HfZrMoSi2 (space group Cmmm) by HISS -> calculated VBM–CBM gap 0.00 eV
Ti2Ru3BiSb (space group Cm) by HSE -> calculated VBM–CBM gap 1.05 eV
PtSSe (space group C2/m) by HSE06+D3 -> calculated VBM–CBM gap 0.63 eV
(10-10) Ti3W3Al2 surface (space group R32), thickness t = 10.2 Å by GGA-PBEsol -> calculated VBM–CBM gap 0.00 eV
(1 0 0) CaMg5Ag2 surface (space group Immm), thickness t = 7.2 Å by r²SCAN -> calculated VBM–CBM gap 0.00 eV
(1 0 0) Rb2CdF2Cl2 surface (space group I4/mmm), thickness t = 4.6 Å by HSE -> calculated VBM–CBM gap 5.47 eV
MgSc5Pt4 (space group P4/mmm) by HSE -> calculated VBM–CBM gap 0.00 eV
Ag4Cu, slab model of the (0001) surface, thickness ≈ 11 Å, indexed as {111} in the underlying cubic cell, Li substituted for the outermost Ag by HISS -> calculated VBM–CBM gap 0.00 eV
BaZn (space group P63/mmc), (11-20) surface, 11.5 Å film by GGA-PBEsol -> calculated VBM–CBM gap 0.00 eV
Ge2SeTe (space group Pmc2_1), two-dimensional (2D) nanosheet, 2-layer by HSE (remark: doubtful: the cells may differ in a second way, such as a distortion that only some of them made, so their differences needn't come from the stated change) -> calculated VBM–CBM gap 0.91 eV
(1 0 0) MnNi2Zn surface (space group I4/mmm), thickness t = 3.7 Å by WC -> calculated VBM–CBM gap 0.00 eV
Ti2MoFe (space group P4/mmm), (110) surface, 8.5 Å film by HISS -> calculated VBM–CBM gap 0.00 eV
Mg6ZnIn2 (space group P-62m), (10-10) surface, 21.0 Å film by rev-vdW-DF2 -> calculated VBM–CBM gap 0.00 eV
iron monoarsenide (FeAs), slab model of the (001) surface, thickness of about 9 Å, with substitution of the outermost As by Sb by HSE -> calculated VBM–CBM gap 0.00 eV
RaGaAs (space group P3m1), (11-20) surface, 8.7 Å film by HSE -> calculated VBM–CBM gap 0.57 eV
Na2MoCl2F4 (space group C2/m) by HSE -> calculated VBM–CBM gap 2.45 eV